Au8Cu7Mo (space group #65), far pair | PET-MAD-S 1.6 (machine-learned potential) | interaction energy of the pair (negative for attraction) -0.038 eV
Sc7MoN8 (space group #123), far pair | HSE06 (remark: doubtful: it includes the strain energy of another functional's geometry) | interaction energy of the pair (negative for attraction) -0.608 eV